First-principles data

We ran DFT (r2SCAN) on the (001) surface of AgScCr<sub>2</sub>O<sub>8</sub>·2H<sub>2</sub>O in P-1 (terminated by a half-occupied layer of Ag over O) and found that its surface relaxation Δz of the outer Ag atoms (relative to the slab center, outward positive) is 0.10 Å.